First-principles data

crystal  symmetry  case  functional  remark  result
ordered Ga0.6Al0.4P0.8Sb0.2  Cm, monoclinic  -  HSE06  -  formation enthalpy -0.5 eV/atom
Hf8Si (1 0 0)  I4/mmm, tetragonal  9.3 Å slab  HSE06  -  WF 3.6 eV
NaCl-type neptunium nitride  -  neutral missing Np atom, cell size N_atoms = 32  PBEsol  -  average outward relaxation of the first-neighbor shell around the defect 0.165 Å; maximum host-atom displacement Δr_max 0.165 Å
Y2Pt3NiGe4  C222  Ga substituting for Ge (site 2 of 3), 1 in 12  TM  doubtful: it includes the strain energy of another functional's geometry  ΔE_sub -0.3 eV